With r²SCAN, we obtain for chlorine diffusion along the Σ11 (113)[1-10] symmetric tilt grain boundary in face-centered cubic copper (remark: this method missed its lab check) a segregation energy referenced to the solute's lowest-energy site in bulk Cu (negative values favor segregation) of -0.50 eV.